Simulation summary

At the r2SCAN+rVV10 level, Br7Cs6 (P2/m, #10) shows a total magnetic moment per atom of 0.0 Bohr magnetons per atom.
According to r2SCAN+rVV10, GeSe2 (Fdd2, #43) has a smallest splitting between the lowest and next conduction bands near the conduction band minimum of 0.16 eV, a m*_e along the lightest axis of 1.16 m_e, a heaviest principal electron mass of 2.35 m_e, a magnitude of the exchange splitting of the conduction band edge of 0.00 eV, a vertical energy gap from the conduction band edge to the next band up of 0.40 eV and a minimum splitting between the top two valence bands near the VBM of 0.00 eV.
At the DFT-r2SCAN level, KPdSe (P2_1/c, #14) shows a total magnetic moment per atom of 0.0 Bohr magnetons per atom.
According to BEEF-vdW against the same mixture, AlNZr2 MAX phase (compare: mixture) has an E(compound) − E(competing-phase mixture) in BEEF-vdW of 37 meV/atom.
At the r2SCAN+rVV10 level, Al7RuWSi15O42(O2)3 (P1) shows a volumetric mass density of 3.20 g cm⁻³ and an atomization energy per atom of 6.25 eV atom⁻¹.
At the r2SCAN+rVV10 level, Ag2S3 (Fdd2, #43) shows a formation energy of 0.0 eV atom⁻¹.
According to DFT-HSE06, BaGe (P2_1/c, #14) has a theoretical smallest direct gap of 0.59 eV and a theoretical band gap including spin-orbit coupling of 0.48 eV.
At the DFT-r2SCAN level, Co2K4N7W2 (P-1, #2) shows a total magnetic moment per atom of 0.1 Bohr magnetons per atom.